Simulation summary

Task: estimate the transition-state theory on optB88-vdW//r2SCAN+rVV10 result for the reaction [C4H9S]* + Hf(NMe2)4 → NMe2* + [C4H9S]Hf(NMe2)3 (Hf(NMe2)4 = tetrakis(dimethylamido)hafnium) at a full inhibitor layer of butanethiol (bound by BuSH → C4H9S* + H*; 0.8 per nm²) on bare amorphous HfO2 surface (1.19 nm² supercell, gas pressure 10 Pa) (remark: not checked against measurements; in the adsorbed product the ligand only bridges to the surface; one patch of a glass that a learned potential made; with estimated vibrations).
Answer: Arrhenius desorption energy E_des of the gaseous product, T = 250 °C 1.33 eV and log10 of the rate coefficient for desorption of the gaseous product in s⁻¹ at 250 °C 9.5